CCSD(T)//ωB97X-D3(BJ) predicts that F atom elimination from NbOF3 upon gas-phase electron capture to leave the NbOF2⁻ anion (remark: not checked against measurements; some of this molecule's thresholds have a large triples correction) has a thermochemical threshold at 0 K of 4.57 eV.

ωB97M-V//ωB97X-D3(BJ) gives the gas-phase ion-pair formation e⁻ + MoCl2Br → MoCl2⁺ + Br⁻ + e⁻ (remark: not checked against measurements) a thermochemical threshold at 0 K of 8.69 eV.

r2SCAN-D4//ωB97X-D3(BJ) predicts that the gas-phase dissociative ionization e⁻ + Si(OMe)3(StBu) → Si(OMe)2(StBu)⁺ + OCH3 + 2 e⁻ (remark: not checked against measurements) has a thermochemical threshold at 0 K of 10.65 eV.

ωB97M-V//ωB97X-D3(BJ) gives the gas-phase ion-pair formation e⁻ + TiCl4(SMe2) → TiCl3(SMe2)⁺ + Cl⁻ + e⁻ (remark: not checked against measurements) a thermochemical threshold at 0 K of 6.87 eV.

CCSD(T)//ωB97X-D3(BJ) gives the gas-phase dissociative ionization e⁻ + PO2F → POF⁺ + O + 2 e⁻ (remark: not checked against measurements) a thermochemical threshold at 0 K of 16.60 eV.

r2SCAN-D4//ωB97X-D3(BJ) predicts that gas-phase dissociative attachment (e + Ni(PF3) → PF3 + Ni⁻) (remark: not checked against measurements; the double hybrid and the other functionals disagree) has a thermochemical threshold at 0 K of 0.66 eV.

r2SCAN-D4//ωB97X-D3(BJ) gives ion-pair dissociation of gaseous P(NH2) into P⁺ and NH2⁻ by electron impact (remark: not checked against measurements; a ground state's spin is unsure) a thermochemical threshold at 0 K of 13.19 eV.

B2GP-PLYP-D3(BJ)//ωB97X-D3(BJ) predicts that the loss of H⁻ from SiH3(SH) on gas-phase electron attachment to leave neutral SiH2(SH) (remark: not checked against measurements) has a thermochemical threshold at 0 K of 3.22 eV.

PBE0-D3(BJ)//ωB97X-D3(BJ) gives the gas-phase dissociative ionization e⁻ + RhF(OH) → RhF⁺ + OH + 2 e⁻ (remark: not checked against measurements) a thermochemical threshold at 0 K of 12.49 eV.

CCSD(T)//ωB97X-D3(BJ) gives the gas-phase electron-impact dissociative ionization SiCl2(OSiH3) + e⁻ → SiH3O⁺ (rearranged) + SiCl2 + 2e⁻ (remark: not checked against measurements) a thermochemical threshold at 0 K of 9.99 eV.

B2GP-PLYP-D3(BJ)//ωB97X-D3(BJ) gives the gas-phase dissociative electron attachment e⁻ + CH2FCHF2 → CH2FCHF + F⁻ (parent molecule: 1,1,2-trifluoroethane) (remark: not checked against measurements) a thermochemical threshold at 0 K of 1.61 eV.

ωB97M-V//ωB97X-D3(BJ) gives the gas-phase dissociative ionization e⁻ + ZrCl3(NMe2) → ZrCl3⁺ + NMe2 + 2 e⁻ (remark: not checked against measurements) a thermochemical threshold at 0 K of 11.71 eV.

r2SCAN-D4//ωB97X-D3(BJ) gives dissociative electron ionisation of an isolated SeO2 molecule giving neutral SeO, O⁺ and 2 outgoing electrons (remark: not checked against measurements) a thermochemical threshold at 0 K of 17.79 eV.

r2SCAN-D4//ωB97X-D3(BJ) gives the gas-phase dissociative ionization e⁻ + Ta(NEt)Cl3 → Ta(NEt)Cl2⁺ + Cl + 2 e⁻ (remark: not checked against measurements) a thermochemical threshold at 0 K of 12.67 eV.

B2GP-PLYP-D3(BJ)//ωB97X-D3(BJ) gives the gas-phase dissociative ionization e⁻ + AsPhCl2 → AsCl2⁺ + Ph + 2 e⁻ (remark: not checked against measurements) a thermochemical threshold at 0 K of 11.78 eV.

B2GP-PLYP-D3(BJ)//ωB97X-D3(BJ) gives the loss of I⁻ from GeF2I2 on gas-phase electron attachment to leave neutral GeF2I (remark: not checked against measurements) a thermochemical threshold at 0 K of -0.35 eV.